Computed values

RbCu2VS4 (space group Ama2, #40), barium replacing rubidium (Ba_Rb), growth conditions most conducive to defect formation; r²SCAN with HSE06 band edges (remark: further charges may be stable); midgap formation energy: 0.06 eV
copper(III) oxide (space group Fdd2, #43), fluorine replacing oxygen (FO), 8a site (0, 0, 0.08), in equilibrium with the host's decomposition products; r²SCAN with HSE06 band edges (remark: further charges may be stable); midgap formation energy: -0.25 eV